Calculated properties

Formula  Space group  Theory  Remark  Energy relative to the I4mm structure [meV/atom]
gadolinium cobalt germanide GdCoGe₃  Pmn2₁  LDA+U  doubtful: it includes the strain energy of another functional's geometry  36.92